Computed values

cubic perovskite CsHgF3 in No. 221 by G0W0 with spin-orbit coupling -> theoretical band gap 3.30 eV
GaSeBr in No. 31 by DD-r2SCANH with spin-orbit coupling -> theoretical band gap 3.81 eV
Ca2Zr3O8 in No. 166 by HSE06 -> theoretical band gap 5.40 eV
Cs3LuI6 in No. 5 by HSE06 -> theoretical band gap 4.79 eV
LiNbO3-type LiOsO3 in R3c by HSE06 -> theoretical band gap 1.67 eV
LaNI in C2/m by r2SCAN+rVV10 -> theoretical band gap 0.83 eV
antifluorite Rb2S in No. 225 by HSE06 -> theoretical band gap 2.90 eV
CsHoS2 in No. 166 by HSE06 (remark: 4f levels left out) -> theoretical band gap 2.95 eV
BaAuSb in No. 194 by r2SCAN+rVV10 -> theoretical band gap 0.00 eV
GaF3 in No. 167 by PBE -> theoretical band gap 4.69 eV; vs measured: band gap = 9.8 eV
Gd2In in No. 194 by PBE -> theoretical band gap 0.00 eV
Sr3LaP3 in No. 9 by HSE06 -> theoretical band gap 1.77 eV